First-principles data

Calculations on Hf8In (I4/mmm) with mBEEF (remark: doubtful: it includes the strain energy of another functional's geometry) yield a ΔE_f of -0.07 eV/atom.
Calculations on Zr3AlSe (Cmcm) with DFT-PBEsol yield a density of states within about 0.2 eV of the Fermi energy of 0.652 states/eV per atom, a Hill-averaged shear modulus G_H of 52.80 GPa, a VRH Young's modulus of 137.1 GPa, a Poisson's ratio (Voigt–Reuss–Hill average) of 0.298, an isotropic aggregate V_P of 5.516 km/s and a transverse sound velocity v_t of the polycrystalline aggregate of 2.958 km/s.
With MACE-MPA-0 (machine-learned potential), we obtain for Cd3Be3SSe5 (Cm) a ΔE_f of -0.65 eV/atom.
Calculations on Ga5As2Sb3 (I-4m2) (+1.6% uniaxial strain along [110]) with DFT-r2SCAN yield an energy relative to the unstrained structure of 1.457 meV per atom and a uniaxial tensile stress (negative in compression) of 1.189 GPa.
Calculations on Ti2PbN (R-3m) with r2SCAN+SOC yield a ΔE_f of -1.04 eV/atom.
Calculations on CuAgGa4As2Te4 (C222) (at 2 GPa) with DFT-HSE06 yield a maximum distance from Ga to its first-shell neighbors of 2.616 Å and a relative volume variation of -3.215 %.
Calculations on AlCoAg14 (Cmmm) with PET-OMat-S (machine-learned potential) yield a Hill-averaged shear modulus G_H of 24.33 GPa, a VRH Young's modulus of 67.14 GPa, a Poisson's ratio (Voigt–Reuss–Hill average) of 0.380, an isotropic aggregate V_P of 3.615 km/s, a transverse sound velocity v_t of the polycrystalline aggregate of 1.591 km/s and an elastic Debye temperature θ_D of 207.0 K.
With PET-MAD-S 1.6 (machine-learned potential), we obtain for BaSrPb2Te4 (P2/m) (remark: without LO-TO splitting) a highest Γ-point phonon frequency of 121 1/cm.